- gas-phase dissociation RuCp(CO)2 → RuCp(CO) + CO: PBE0-D3(BJ)//ωB97X-D3(BJ) (remark: not checked against measurements) 0 K bond dissociation energy 2.44 eV
- unimolecular decomposition of CoBr3(g) to CoBr2(g) and Br(g): CCSD(T)//ωB97X-D3(BJ) (remark: not checked against measurements; some of this molecule's thresholds have a large triples correction) 0 K bond dissociation energy 1.35 eV